Computed values

| compound | space group | case | method | remark | result |
|---|---|---|---|---|---|
| rubidium hexachlorohafnate (Rb₂HfCl₆) | R3̄ | (101̄1) surface plane, thickness t = 11.6 Å | N12-SX | - | IP 7.8 eV |
| thortveitite-type scandium digermanate | - | Pb atom occupying a Sc lattice site (Pb_Sc), substituted fraction x = 1/6 | r²SCAN | - | net μ_spin per cell 1 μ_B; maximum local spin moment 0.198 μ_B |
| Ca₅Ge₃ | I4/mcm | neutral native Ge interstitial (Geᵢ), periodic cell with 32 atoms | optB88-vdW | doubtful: the average over energy may be far from the value at the Fermi level itself, and can even change the other way | density of electronic states g(E) within roughly 0.4 eV on either side of the Fermi level 0.400 states/eV per atom |
| LaNaS₄Sr₂ | P2/m | neutral Na-on-La antisite (Na_La), 32-atom cell, μ_i = μ_i(pure element) | r²SCAN | - | ΔE_f 6.6 eV |
| Co3NiSi8 | P4/mmm | Mn substituting for Co (site 1 of 2), 1 in 12 | LDA | doubtful: it includes the strain energy of another functional's geometry | ΔE_sub 1.5 eV |
| Ni₈TiZr₃ | Immm | - | r²SCAN | - | density of electronic states g(E) within roughly 0.4 eV on either side of the Fermi level 0.836 states/eV per atom |
| SrAg6Sn2 | P4/mmm | Pd substituting for Ag (14-fold site), 1 in 24 | GAM | - | density of electronic states g(E) within roughly 0.4 eV on either side of the Fermi level 0.344 states/eV per atom |
| Ag₃Cs₃P₂ | R3̄m | - | HSE06 | - | cell volume per atom 33 Å^3/atom |
| AsAuLa | P6₃/mmc | - | SevenNet-l3i5 (machine-learned potential) | doubtful: it relaxed to a cell whose proportions differ from the given one's by over 8% | G_Hill 26.04 GPa; Young's modulus (Voigt–Reuss–Hill average) 69.54 GPa; elastic stiffness c11 135.7 GPa; elastic stiffness c12 76.55 GPa; elastic stiffness c13 45.26 GPa; elastic stiffness c33 74.80 GPa |
| Ga₂O₄Pb | Fd3̄m | - | MACE-MPA-0+D3(BJ) (machine-learned potential) | - | Poisson's ratio (Voigt–Reuss–Hill average) 0.465; polycrystalline longitudinal sound velocity 4.119 km s⁻¹; v_t (polycrystal) 1.055 km s⁻¹; θ_D from the mean sound velocity 152.8 K |
| GaInTe₂ | I4/mcm | (1 0 1) surface plane, thickness t = 7.8 Å | HISS | - | IP 4.6 eV |
| Pd2Ge | P31m | V substituting for Pd (11-fold site), 1 in 18 | r²SCAN | - | ΔE_sub 0.8 eV |
| V12MnAl3 | Pmmm | neutral V vacancy (site 1 of 5), 32-atom cell | r²SCAN+rVV10 | - | density of electronic states g(E) within roughly 0.4 eV on either side of the Fermi level 1.123 states/eV per atom |
| Cu₂S₃SeSiZn | Ama2 | - | PBEsol | - | cell volume per atom 18 Å^3/atom |
| Hf₃Te₂ | I4/mmm | - | SOGGA11 | - | density of electronic states g(E) within roughly 0.4 eV on either side of the Fermi level 0.560 states/eV per atom |
| BiNa₃O₄ | I4/mmm | - | DD-r²SCANH | - | median ħω of optical transitions 7.503 eV |
| AsMo₄P₃ | Pm | - | PBEsol | - | polycrystalline longitudinal sound velocity 6.845 km s⁻¹; v_t (polycrystal) 3.846 km s⁻¹; θ_D from the mean sound velocity 521.5 K |
| Fe₆MnNi₇ | P4/mmm | - | HSE06 | doubtful: it includes the strain energy of another functional's geometry | formation energy from the elements -0.1 eV atom⁻¹ |
| Pb5SnTe6 | C2/m | (010) surface, 20.4 Å film | r²SCAN | - | surface formation energy 0.3 J m-2 |
| Mg5Pt6Al | Immm | Au substituting for Pt (13-fold site), 1 in 12 | LDA | - | density of electronic states g(E) within roughly 0.4 eV on either side of the Fermi level 0.229 states/eV per atom |
| Y4Ni3Ga | Pmm2 | - | PET-OMat-S (machine-learned potential) | - | formation energy from the elements -0.5 eV atom⁻¹ |
| GeLiPr | P6̄2m | (101̄0) surface plane, thickness t = 6.2 Å | PET-OMat-S (machine-learned potential) | - | surface formation energy 1.0 J m-2 |
| GeInMg₂Sr | I4mm | (1 0 0) surface plane, thickness t = 9.1 Å | r²SCAN+SOC | - | surface formation energy 0.9 J m-2 |
| AuGaSc | P6₃/mmc | - | r²SCAN | - | formation energy from the elements -0.8 eV atom⁻¹ |